{"formula": "monoclinic MoNbPt2Si6W", "sg": "Cm", "xc": "DFT (LDA)", "remark": "doubtful: it includes the strain energy of another functional's geometry", "ΔE_mix vs. Cm NbMo2Pt2Si6 and Cm NbW2Pt2Si6 [meV per atom]": 0.224}